Computed values

[PBEsol+SOC] (110) tetragonal GeMoSi surface (I4mm), 7.0 Å thick: average DOS within approximately ±0.2 eV of the Fermi level = 0.712 states/eV per atom
[DFT-PBE] orthorhombic MgO2Zn (Pmc2_1): atomic volume = 12 Å³/atom
[DFT (LDA)] IrPdSi2 (Pmn21), (100) surface, 5.2 Å film (remark: doubtful: it includes the strain energy of another functional's geometry): surface energy = 2.3 J/m^2
[DFT-PBE] monoclinic As2BaPd2 (P2/m), neutral V_{Pd}, 30-atom supercell: average DOS within approximately ±0.4 eV of the Fermi level = 0.426 states/eV per atom
[DFT-PBE] CsCl-type LaHg (Pm-3m), (110) surface, 16.6 Å film: work function = 3.0 eV
[WC] (010) orthorhombic As2GaIn2Sb surface (Imm2), 19.3 Å thick: electron affinity χ = 4.3 eV
[DFT-PBE] monoclinic Ga3InO6 (Cm), Pb_{Ga} (site 2 of 3), x_Pb = 16.7%: a-axis length = 12.86 Å, unit-cell edge length b = 3.240 Å, unit-cell edge length c = 6.337 Å, average distance from the dopant site to its 4 nearest neighbors = 2.188 Å, ΔV/V (per-atom volumes) = 6.999 %
[PBE+D3(BJ)] tetragonal CuO2Sn (P4mm), ultrathin sheet, thickness of 2 layers: work function = 5.2 eV
[HSE06@PBE] F4MgZn, film with its surfaces parallel to the (100) planes, film thickness ca. 13 Å, Miller indices {110} referred to the underlying tetragonal lattice: IP = 10.9 eV
[vdW-DF-cx] monoclinic NbS4W (Cm), ultrathin sheet, layer number N = 1: work function = 5.9 eV
[HSE06@PBE] (100) orthorhombic CCsNS surface (Pnma), 4.1 Å thick: electron affinity χ = 1.4 eV
[PW91] (10-10) wurtzite magnesium telluride surface, 4.0 Å thick (remark: doubtful: it includes the strain energy of another functional's geometry): surface energy = 0.3 J/m^2
[DFT-PBEsol] Mo2Nb, film with its surfaces parallel to the (10-10) planes, around 12 Å thick, {211} surface in the parent cubic setting, substitutional Ta on the outermost Mo sites: average DOS within approximately ±0.2 eV of the Fermi level = 0.913 states/eV per atom
[PET-OMat-S (machine-learned potential)] orthorhombic NbRu2ScSi2 (Pmn2_1): bulk modulus B = 186 GPa
[PET-OMat-S (machine-learned potential)] monoclinic Al2As7Ga5 (Cm), neutral V_{As} (site 2 of 7), 42-atom cell, chemical potentials of the pure elements: formation enthalpy = 3.0 eV
[DFT-PBEsol] AuCdSn2 (P-3m1), Mg substituting for Cd, 1 in 9: ΔE_sub = -0.6 eV
[DFT (LDA)] (11-20) rhombohedral Ga2GeTe surface (R3m), 4.2 Å thick: calculated electronic band gap = 1.1 eV
[DFT-PBEsol] tetragonal Au8Ge3Pb (P-4m2): calculated electronic band gap = 0.0 eV
[PW91] monoclinic Pb7S2Te5 (C2/m), neutral Li_{i}, 42-atom supercell: calculated widest gap in the density of states around E_F = 0.512 eV, calculated E_LUMO − E_HOMO = 0.000 eV
[HSE06@PBE] orthorhombic AlAs3Ga2 (Imm2): calculated direct band gap = 1.393 eV
[DFT-PBEsol] CsReN2F2 (C2/c) (remark: doubtful): average high-frequency dielectric constant = 5.878
[DFT (r2SCAN)] Bi2InS2SbTe4, neutral Bi_{Te} (site 4 of 4) in a sheet, 20-atom supercell (remark: doubtful): IP = 5.2 eV
[DFT-PBEsol] monoclinic Ge2Pt3Zn3 (Pm), Mg_{Zn} (next to 5 Pt and 1 Zn), on 1 of 12 sublattice sites: ΔE_sub = -0.5 eV
[DFT-PBEsol] monoclinic AlBGaInP4 (Pm): conduction-band effective mass = 0.52 mₑ